Computed values

We ran PBEsol on CdInAlSe4 (I-4) and found that its bulk modulus is 32 GPa.
When PbCdSnS3 (P3m1) (+1.5% biaxial strain in the (0001) plane) is calculated with HISS, the theoretical smallest direct gap is 1.101 eV, the energy relative to the unstrained cell is 3.402 meV/atom and the mean in-plane stress, positive in tension is 1.523 GPa.
We ran PBEsol on ZrAgAu4 (F-43m) (in the unit cell of ZrAgCu4) and found that its lowest optical phonon at the zone centre (negative if imaginary) is -80.26 cm⁻¹.
When Sn2AsI (R-3m) is calculated with PET-OMAD-S (machine-learned potential), the elastic constant C44 is 21.88 GPa, the Poisson's ratio (Hill average) is 0.336, the longitudinal speed of sound in a polycrystal is 2.936 km/s, the transverse speed of sound in a polycrystal is 1.460 km/s and the elastic Debye temperature is 157.9 K.
We ran HSE06 on Rb2TlNO4 (Imm2) and found that its theoretical smallest direct gap is 4.553 eV.
When GaAlNAs (P3m1) (pressurized to 6 GPa) is calculated with r2SCAN+D3(BJ)-ATM, the density of states within about 0.2 eV of the Fermi level is 0.107 states/eV per atom, the Drude plasma energy (mean over directions) is 2.380 eV, the Drude plasma energy (in the basal plane) is 2.574 eV, the Drude plasma energy (along c) is 1.935 eV, the resistivity times mean free path, ρλ (mean over directions) is 48.89 10⁻¹⁶ Ω m² and the resistivity times mean free path, ρλ (in the basal plane) is 39.74 10⁻¹⁶ Ω m².
When Rb2TaSI5 (I4mm) is calculated with WC, the theoretical band gap is 0.9 eV.
When HgCd4S2Se3 (R3m) is calculated with r2SCAN, the lowest optical phonon at the zone centre (negative if imaginary) is 20.13 cm⁻¹, the mean lattice thermal conductivity at 300 K is 2.100 W/(m K), the lattice thermal conductivity across the c axis at 300 K is 2.435 W/(m K) and the mean lattice thermal conductivity at 300 K with a single isotope of each element is 2.129 W/(m K).
When BiGaO3 (Cm) ((001) biaxial strain, ε = +1%) is calculated with mBJ, the theoretical smallest direct gap is 4.253 eV.
When Hf2RhCu3 (P4mm) (pressurized to 16 GPa) is calculated with HSE06, the theoretical band gap is 0.0 eV.
When Hf4GeSn3 (P-43m) (in the unit cell of Pb4GeSn3) is calculated with PET-OMat-S (machine-learned potential), the lowest optical phonon at the zone centre (negative if imaginary) is 32.20 cm⁻¹.
When MgHfBi (P4/nmm) is calculated with HSE06, the lowest optical phonon at the zone centre (negative if imaginary) is 68.32 cm⁻¹.
When ZrTa3Ga2 (Fmm2) is calculated with WC (remark: doubtful: it includes the strain energy of another functional's geometry), the formation energy is -0.3 eV per atom.
When PbGe2 (Imm2) is calculated with r2SCAN, the volume is 29 Å³ per atom.
When HfTiSe2Te2 (P3m1) (+2% biaxial strain in the (0001) plane, other dimensions held) is calculated with rVV10 (remark: without LO-TO splitting), the highest zone-center phonon frequency is 250 cm⁻¹.
We ran PBEsol on delafossite CuAlO2 (R-3m) ((11-20) biaxial strain, ε = -2%) and found that its energy relative to the unstrained cell is 13.05 meV/atom and its mean in-plane stress, positive in tension is -10.52 GPa.